Simulation summary

We ran HSE on TlHg$_{4}$F$_{5}$ [P4/nmm] and found that its calculated minimum direct energy gap is 3.41 eV.
We ran r²SCAN on HfTiO$_{4}$ [P2/c] and found that its calculated minimum direct energy gap is 3.68 eV.